First-principles data

crystal	symmetry	theory	remark	formation energy from the elements [eV per atom]
MnNiZn₂	#123	MACE-MPA-0 (machine-learned potential)	-	-0.10
ordered Cd₀.₅Hg₀.₅Se₀.₂₅Te₀.₇₅	#6	SCAN	doubtful: it includes the strain energy of another functional's geometry	-0.33